| Formula | Space group | System | Theory | Remark | Result |
|---|---|---|---|---|---|
| BaYAuSe3 | No. 63 | holes | r2SCAN with spin–orbit coupling | - | Seebeck coefficient at 300 K (doping 1e+18 per cm³) 427 μV/K; Seebeck coefficient at 300 K (doping 1e+19 per cm³) 237 μV/K; Seebeck coefficient at 300 K (doping 1e+20 per cm³) 95 μV/K; Seebeck coefficient at 300 K (doping 1e+21 per cm³) 40 μV/K |
| Li2PtH6 | Fm-3m | - | r2SCAN | - | strongest infrared line 1888 cm-1; strongest infrared line's intensity 3994 km/mol; total infrared intensity 5308 km/mol; highest polar longitudinal frequency 1950 cm-1 |
| ordered WTe0.5Se1.5 | No. 156 | - | r2SCAN+rVV10 | without LO-TO splitting | top optical phonon 303 cm⁻¹ |
| MgPTe3 | C2/m | at 600 K | r2SCAN+rVV10 | - | median free path (heat carriers) 19 nm; median speed (heat carriers) 1.9 km/s; median lifetime (heat carriers) 8.8 ps |
| NaNi(SO4)F·2H2O | No. 11 | - | r2SCAN+U | - | mean on site force constant (Na) 46 N/m; mean on site force constant (Ni) 234 N/m; mean on site force constant (H) 270 N/m; mean on site force constant (S) 1223 N/m; mean on site force constant (O) 435 N/m; mean on site force constant (F) 122 N/m |
| KCuF3 (potassium copper fluoride) | No. 127 | - | r2SCAN | - | rms displacement along one axis at 0 K (K) 0.061 Å; rms displacement along one axis at 0 K (Cu) 0.041 Å; rms displacement along one axis at 0 K (F) 0.069 Å |
| KH2PO3S | No. 8 | temp. 300 K | r2SCAN | - | frequency below which heat is carried (50%) 62 cm-1; frequency below which heat is carried (90%) 327 cm-1 |
| Ba3SeS2 | No. 71 | holes | r2SCAN with spin–orbit coupling | - | Seebeck coefficient at 600 K (doping 1e+18 per cm³) 723 μV/K; Seebeck coefficient at 600 K (doping 1e+19 per cm³) 525 μV/K; Seebeck coefficient at 600 K (doping 1e+20 per cm³) 331 μV/K; Seebeck coefficient at 600 K (doping 1e+21 per cm³) 154 μV/K |
| ordered W0.5Mo0.5Te0.5Se0.5S | No. 156 | - | r2SCAN+rVV10 | - | mean phonon frequency 226 cm-1; Debye temperature of the mean phonon frequency 434 K; widest phonon gap 21 cm-1; zero point energy 42.1 meV/atom; isochoric specific heat at 298 K 0.243 J/(g K) |
| K2CrH2F8 | No. 14 | - | r2SCAN+U and HSE06 | - | highest polar longitudinal frequency 3096 cm-1 |
| La5Mo4O16 | P1 | - | r2SCAN+U and PBEsol+U | - | static permittivity 27.3 |
| chalcopyrite magnesium silicon nitride | - | temp. 600 K | r2SCAN | - | lattice thermal conductivity (a) 29 W/(m K); lattice thermal conductivity (b) 29 W/(m K); lattice thermal conductivity (c) 25 W/(m K) |
| SrSi7P10 | No. 1 | - | HSE06 with spin–orbit coupling | - | undoped carriers of each sign (900 K) 3.3e+16 per cm³ |
| Ba3AlO5 | No. 140 | - | r2SCAN | - | magnetisation 0.076 T; spin polarisation at Fermi level -100 % |
| Zn2TeSe | R3m | at 300 K | r2SCAN+rVV10 | - | median free path (heat carriers) 99 nm; median speed (heat carriers) 2.1 km/s; median lifetime (heat carriers) 53 ps |
| C6H4AgN5 | No. 2 | CB electrons | HSE06 with spin–orbit coupling | The electrons are so heavy that they may hop rather than move in bands, which the calculation assumes | Seebeck coefficient at 600 K (doping 1e+18 per cm³) -745 μV/K; Seebeck coefficient at 600 K (doping 1e+19 per cm³) -547 μV/K; Seebeck coefficient at 600 K (doping 1e+20 per cm³) -348 μV/K; Seebeck coefficient at 600 K (doping 1e+21 per cm³) -144 μV/K |